Calculated properties

| Compound | Symmetry | Case | Functional | Remark | Result |
|---|---|---|---|---|---|
| MgCd2S3 | Imm2 | - | HSE06 | - | electronic permittivity 4.61; refractive index 2.15; birefringence 0.007; reflectance below the gap 0.133; electronic polarisability 19.1 Å³ per formula unit |
| FeMoF5 | C2/c, no. 15 | - | HSE06 | - | electronic permittivity 2.45; refractive index 1.57; birefringence 0.028; reflectance below the gap 0.049; electronic polarisability 7.87 Å³ per formula unit |
| La2Ta2O7F2 | C2/m | - | r²SCAN | - | mean on site force constant (La) 193 N/m; mean on site force constant (Ta) 541 N/m; mean on site force constant (O) 217 N/m; mean on site force constant (F) 72 N/m |
| CoPtO2 | R-3m | O 1s core level, reference: IrO2, in space group 136 | r²SCAN | - | binding energy from the Fermi level 530.96 eV; binding energy shift 0.96 eV; initial state part of the shift 0.53 eV; screening part of the shift 0.43 eV |
| K3SiF7 | P4/mbm, no. 127 | n-type conduction | r²SCAN with spin–orbit coupling | - | Seebeck coefficient at 600 K (doping 1e+18 per cm³) -506 μV/K; Seebeck coefficient at 600 K (doping 1e+19 per cm³) -310 μV/K; Seebeck coefficient at 600 K (doping 1e+20 per cm³) -133 μV/K |
| GaAsSeS3 | P1, no. 1 | at a temperature of 600 K | r²SCAN+rVV10 | - | cubic forces at classical thermal displacements percent of harmonic 24; four phonon percent of heat carrying phonons scattering 21; tunnelling percent of conductivity 5 |
| AuSn2As3 | Cc | - | HSE06 with spin–orbit coupling | - | undoped conductivity over relaxation time (best conducting, 300 K) 15 ×10¹⁸ per Ω m s; undoped conductivity over relaxation time (best conducting, 600 K) 22 ×10¹⁸ per Ω m s; undoped conductivity over relaxation time (best conducting, 900 K) 31 ×10¹⁸ per Ω m s; undoped conductivity over relaxation time (second, 300 K) 6.4 ×10¹⁸ per Ω m s; undoped conductivity over relaxation time (second, 600 K) 11 ×10¹⁸ per Ω m s; undoped conductivity over relaxation time (second, 900 K) 16 ×10¹⁸ per Ω m s |
| BiInTe | Pnma, no. 62 | - | r²SCAN with spin–orbit coupling | The undoped crystal's own electrons and holes change the coefficient by 10 μV/K or more up to 10¹⁹ per cm³ at 600 K and up to 10²⁰ at 900 K, and the second set's often at heavier doping and lower temperature too. Those values, of which some even have their sign reversed, hang on the gap, and on giving electrons and holes the same relaxation time. r2SCAN usually makes a gap too narrow. HSE06 gives these bands a gap of 0.37 eV | undoped Seebeck coefficient with scattering by density of states (300 K) -365 μV/K; undoped Seebeck coefficient with scattering by density of states (600 K) -208 μV/K; undoped Seebeck coefficient with scattering by density of states (900 K) -140 μV/K |
| Mg2SnSiP4 | I-4, no. 82 | at a temperature of 300 K | r²SCAN | - | median free path (heat carriers) 220 nm; median speed (heat carriers) 3.1 km/s; median lifetime (heat carriers) 64 ps |
| NaBa3TaO6 | R-3c, no. 167 | hole transport | r²SCAN with spin–orbit coupling | The holes are so heavy that they may hop rather than move in bands, which the calculation assumes | highest power factor over relaxation time (300 K) 13 ×10¹⁰ W/(m K² s); highest power factor over relaxation time (600 K) 14 ×10¹⁰ W/(m K² s); highest power factor over relaxation time (900 K) 13 ×10¹⁰ W/(m K² s) |
| SrCuSbOSe2 | P21/m | - | r²SCAN | - | electronic permittivity 9.48; ionic permittivity 34.0; refractive index 3.08; birefringence 1.072; reflectance below the gap 0.260; electronic polarisability 22.5 Å³ per formula unit |
| Ta(NH3)3F5 | P21/c, no. 14 | - | r²SCAN and r²SCAN+rVV10 | - | highest polar longitudinal frequency 3534 cm-1 |
| BaFeAsF | P4/nmm, no. 129 | - | r²SCAN | without LO-TO splitting | highest zone-center phonon 276 cm-1 |
| FeInTeO6 | P42nm, no. 102 | at a temperature of 300 K | r²SCAN+U | - | cubic forces at classical thermal displacements percent of harmonic 13; four phonon percent of heat carrying phonons scattering 3; tunnelling percent of conductivity 3 |
| KPuP2S7 | P21/c, no. 14 | - | r²SCAN and PBEsol+U | - | highest polar longitudinal frequency 631 cm-1 |
| Sr4Hf3SnO12 | P-1, no. 2 | at a temperature of 600 K | r²SCAN | - | frequency below which heat is carried in 100 nm grains (50%) 73 cm-1; frequency below which heat is carried in 100 nm grains (90%) 333 cm-1 |
| ceria (ceric oxide) | - | - | r²SCAN | - | band gap's slope at 300 K (by vibrations at a fixed lattice) -0.36 meV/K; band gap's zero point shift (by vibrations at a fixed lattice) -354 meV; band gap's shift at 300 K (by vibrations at a fixed lattice) -400 meV |
| Zn3Te2Se | Cc, no. 9 | - | r²SCAN+rVV10 and r²SCAN | - | strongest infrared line 183 cm-1; strongest infrared line's intensity 146 km/mol; total infrared intensity 916 km/mol; highest polar longitudinal frequency 229 cm-1 |
| ordered Ba0.5Sr0.5Te | P4/mmm, no. 123 | - | r²SCAN+rVV10 | without LO-TO splitting | highest zone-center phonon 123 cm-1 |
| MgNb4O10 | P1 | electrons | r²SCAN with spin–orbit coupling | The undoped crystal's own electrons and holes change the coefficient by 10 μV/K or more up to 10¹⁹ per cm³ at 600 K and up to 10²⁰ at 900 K, and the second set's often at heavier doping and lower temperature too. Those values hang on the gap, and on giving electrons and holes the same relaxation time. r2SCAN usually makes a gap too narrow. HSE06 gives these bands a gap of 1.26 eV | highest power factor over relaxation time (300 K) 12 ×10¹⁰ W/(m K² s); highest power factor over relaxation time (600 K) 25 ×10¹⁰ W/(m K² s); highest power factor over relaxation time (900 K) 33 ×10¹⁰ W/(m K² s) |
| tribarium tungstate | R-3, no. 148 | at a temperature of 600 K | r²SCAN | - | lattice thermal conductivity (a) 1.7 W/(m K); lattice thermal conductivity (b) 1.7 W/(m K); lattice thermal conductivity (c) 1.5 W/(m K) |
| VO2 | P-1 | - | r²SCAN+U | - | vibrational free energy (50 K) 75 meV/atom; vibrational free energy (100 K) 74 meV/atom; vibrational free energy (200 K) 67 meV/atom; vibrational free energy (298 K) 54 meV/atom; vibrational free energy (600 K) -21 meV/atom; vibrational free energy (1000 K) -176 meV/atom |
| TaFeP | Pnma, no. 62 | n-type conduction | r²SCAN with spin–orbit coupling | The undoped crystal's own electrons and holes change the coefficient by 10 μV/K or more up to 10²¹ per cm³ at 300 K, up to 10²¹ at 600 K and up to 10²¹ at 900 K, and the second set's often at heavier doping and lower temperature too. Those values hang on the overlap, and on giving electrons and holes the same relaxation time. r2SCAN can close a real gap. HSE06 gives these bands no gap | highest power factor over relaxation time (300 K) 0.14 ×10¹⁰ W/(m K² s); highest power factor over relaxation time (600 K) 0.23 ×10¹⁰ W/(m K² s); highest power factor over relaxation time (900 K) 0.27 ×10¹⁰ W/(m K² s) |
| Na4B2O5 | C2/c | - | r²SCAN | - | calculated band gap 4.5 eV |